Computed values

Within transition-state theory on rev-vdW-DF2//r2SCAN+rVV10, the reaction EtOH → OEt* + H* (by O-H scission; EtOH = ethanol) on hydroxylated ZrO2(-111) in the monoclinic phase, with 4.5 bridging OH/nm² (1.33 nm² cell, gas at 10 Pa) (remark: this method missed its lab check on sticking probabilities; a lower path may exist; includes a rearrangement of the surface; the product can fall back, so it assumes a further step that takes 1 s; with estimated vibrations) is found to have a log10(net TOF / s⁻¹) at 150 °C, without competing reactions of -4.6, a log10(net TOF / s⁻¹) at 250 °C, without competing reactions of -5.0, a log10(net TOF / s⁻¹) at 350 °C, without competing reactions of -6.2 and a log10(net TOF / s⁻¹) at 450 °C, without competing reactions of -7.0. Within harmonic transition-state theory on r2SCAN+rVV10//rev-vdW-DF2, CH2C(a) → CHC(a) + H(a) on the Pt(111) facet (remark: the same calculation in rev-vdW-DF2 missed its lab check on barriers) is found to have a lg(k_fwd/s⁻¹) at 200 °C of -0.9, a lg(k_fwd/s⁻¹) at 300 °C of 1.6, a lg(k_fwd/s⁻¹) at 400 °C of 3.4 and a log10 of the reverse rate coefficient in s⁻¹ per surface site at 300 °C, for unit coverages of the reacting species of 6.2. Within hybrid DFT (HSE06), N on O's site in amorphous InGaZnO4 (cooled at 270 K/ps) (at an O site originally bonded to Ga at 1.88 Å, In at 2.08 Å, Zn at 2.28 Å, In at 2.36 Å, Fermi level at the conduction band minimum, against ½N2 and ½O2) (remark: a learned potential made the glass; not checked against measurements, and a related check on crystals missed; one site in one model; includes a lasting rearrangement of the glass) is found to have an E_form, charge state +1 of 5.93 eV. Within ωB97X-D3(BJ), gaseous MoHF5⁺ (doublet, rearranged, cation of: pentafluorohydridomolybdenum) is found to have a zero-point energy EZP of 0.578 eV, a lowest harmonic vibrational frequency of 72 cm-1 and a highest harmonic vibrational frequency of 3895 cm-1. Within transition-state theory on ωB97M-V//r2SCAN+rVV10, the reaction O-H* + SiMe2(tBu)(NMe2) → O-SiMe2(tBu)* + HNMe2 (SiMe2(tBu)(NMe2) = (tert-butyl)(dimethylamino)dimethylsilane) on methylated a-SiO2 (SiOCH model) with 2.8 Si-CH3 and 1.4 OH per nm² (1.45 nm² cell, gas at 10 Pa) (remark: r2SCAN+rVV10 missed its lab check on sticking probabilities; one patch of a glass that a learned potential made; the slab may have a lower form) is found to have an activation energy for reaction out of the adsorbed state from the Arrhenius equation at 250 °C of 0.58 eV, a base-10 logarithm of the unimolecular rate constant from the adsorbed state in s⁻¹ at 250 °C of 5.9, a log10 kr (reverse reaction, kr in s⁻¹) at 250 °C of -1.7 and a log10 of the reaction probability at 250 °C of -6.0. Within DFT (r2SCAN), gallium monoarsenide in F-43m (in uniaxial strain normal to (110), lateral lattice held) is found to have an interatomic distance of the most elongated Ga-As neighbor pair at 15% strain in tension of 2.676 angstrom, an interatomic distance of the most elongated Ga-As neighbor pair at 18% strain in tension of 2.726 angstrom, an interatomic distance of the most elongated Ga-As neighbor pair at 21% strain in tension of 2.778 angstrom, an interatomic distance of the most elongated Ga-As neighbor pair at 24% strain in tension of 2.837 angstrom, an interatomic distance of the most elongated Ga-As neighbor pair at 27% strain in tension of 2.892 angstrom and an interatomic distance of the most elongated Ga-As neighbor pair at 30% strain in tension of 2.953 angstrom. the aqueous equilibrium [Cu(C3H2O4)(H2O)2]⁻ + C3H2O4²⁻ ⇌ [Cu(C3H2O4)2(H2O)]³⁻ + H2O (ligand, in any protonation state: malonate) was studied in ωB97M-V/C-PCM//B3LYP-D4 with no outer waters (remark: the same calculation in ωB97M-V/SMD missed its lab check), where its log stability constant (log₁₀ K) at 25 °C equals 6.1. Within HSE06 on r2SCAN geometries, an O atom (bonded to 2 In and 1 Ga; 2.96 Å from the defect) at an O vacancy (charge 0; the missing O was bonded to 1 In, 2 Ga and 1 Zn; nearest metals Ga at 1.6 Å, In at 1.7 Å, Ga at 2.1 Å, Zn at 2.5 Å and Zn at 3.6 Å) in amorphous indium gallium zinc oxide with an atomic ratio of In:Ga:Zn = 1:2:1 (remark: such values missed their lab check; a learned potential made the glass) is found to have a ¹⁷O quadrupolar coupling constant C_Q of 4.68 MHz.